HSE run on Zr2InN(11-20) (R-3m), t_film = 4.9 Å finished: workfunction = 3.5 eV